Simulation summary

InGaZnO4 in the amorphous phase, O atom (bonded to 1 In, 2 Ga and 1 Zn; 3.55 Å from the defect) at an O vacancy (charge 0; the missing O was bonded to 2 In, 1 Ga and 1 Zn; nearest metals In at 1.9 Å, Zn at 2.0 Å, Ga at 2.0 Å, In at 2.1 Å and Zn at 3.3 Å) by r²SCAN (remark: not checked against measurements; a learned potential made the glass; with the core hole its sign may differ) → initial-state ΔBE(O 1s) vs. the O mean in the defect-free film 0.66 eV, initial-state oxygen 1s core-electron binding energy minus that of the same atom without the defect -0.01 eV